CaZrC₄ (P1̄), +3.6% biaxial strain in the (001) plane, other dimensions held by GGA-PBEsol -> nearest-neighbor distance averaged over all atoms 1.691 Å, smallest first-neighbour distance of zirconium 2.314 Å, maximum first-shell bond length around zirconium 2.608 Å
Ba2SrSn3O9 (Pm), on the lattice of Ba2SrTi3O9 by GGA-PBE -> nearest-neighbor distance averaged over all atoms 2.171 Å, average of the 6 shortest interatomic distances from the Sn site 2.017 Å
Ga₂Al₄As₃Sb₃ (Cm), +2.25% shear strain between [100] and [010] by GGA-PBEsol -> nearest-neighbor distance averaged over all atoms 2.507 Å, smallest first-neighbour distance of antimony 2.597 Å, maximum first-shell bond length around antimony 2.666 Å
RuIr (P4/mmm), +0.75% shear strain between [001] and [110] by GGA-PBEsol -> nearest-neighbor distance averaged over all atoms 2.677 Å, smallest first-neighbour distance of iridium 2.677 Å, maximum first-shell bond length around iridium 2.697 Å
NbCo₆Ge₆ (P6/mmm), on the lattice of NbRh6Ge6 by GGA-PBEsol -> nearest-neighbor distance averaged over all atoms 2.519 Å, average of the 10 shortest interatomic distances from the Co site 2.621 Å
YCu₃Te₃ (R3̄), on the lattice of YCu3Se3 by GGA-PBEsol -> nearest-neighbor distance averaged over all atoms 2.538 Å, average of the 4 shortest interatomic distances from the Te site 2.521 Å
ZnGeSe₂, nanosheet, on the lattice of CdGeSe2 by GGA-PBEsol -> nearest-neighbor distance averaged over all atoms 2.516 Å, z_max − z_min of the atomic positions 4.256 Å, average of the 4 shortest interatomic distances from the Zn site 2.459 Å
In₃GaSe₃S, nanosheet, +1.5% biaxial strain in its plane by GGA-PBEsol -> nearest-neighbor distance averaged over all atoms 2.533 Å, z_max − z_min of the atomic positions 5.172 Å, smallest first-neighbour distance of selenium 2.515 Å, maximum first-shell bond length around selenium 2.695 Å
HfGeO₄ (I4̄m2), on the lattice of HfSiO4 by LDA -> nearest-neighbor distance averaged over all atoms 1.861 Å, average of the 6 shortest interatomic distances from the Ge site 1.856 Å
Ga₂AsSb (P4̄m2), on the lattice of In2AsSb by GGA-PBE -> nearest-neighbor distance averaged over all atoms 2.752 Å, average of the 4 shortest interatomic distances from the Ga site 2.779 Å
Li₂LuCl₅ (I4/m), on the lattice of Li2BiCl5 by LDA -> nearest-neighbor distance averaged over all atoms 2.383 Å, average of the 6 shortest interatomic distances from the Lu site 2.601 Å
Zn₂SeTe (P2/m), on the lattice of Mn2SeTe by r²SCAN -> nearest-neighbor distance averaged over all atoms 2.817 Å, average of the 6 shortest interatomic distances from the Zn site 2.822 Å
LiMn₂N₂F₂ (Cm), +1% biaxial strain in the (001) plane, other dimensions held by GGA-PBE (remark: not the ground state) -> nearest-neighbor distance averaged over all atoms 1.889 Å, smallest first-neighbour distance of nitrogen 1.789 Å, maximum first-shell bond length around nitrogen 2.134 Å
La₂TaAsO₈ (Cm), -3% biaxial strain in the (001) plane, other dimensions held by GGA-PBEsol -> nearest-neighbor distance averaged over all atoms 1.943 Å, smallest first-neighbour distance of oxygen 1.768 Å, maximum first-shell bond length around oxygen 1.967 Å
HfSnSe₂Te₂, nanosheet, +1% biaxial strain in its plane by GGA-PBEsol -> nearest-neighbor distance averaged over all atoms 2.733 Å, z_max − z_min of the atomic positions 3.366 Å, smallest first-neighbour distance of tellurium 2.909 Å, maximum first-shell bond length around tellurium 2.958 Å
ZrNb₄C₂N₃ (R3m), +1.6% biaxial strain in the (0001) plane, other dimensions held by GGA-PBEsol -> nearest-neighbor distance averaged over all atoms 2.224 Å, smallest first-neighbour distance of niobium 2.197 Å, maximum first-shell bond length around niobium 2.287 Å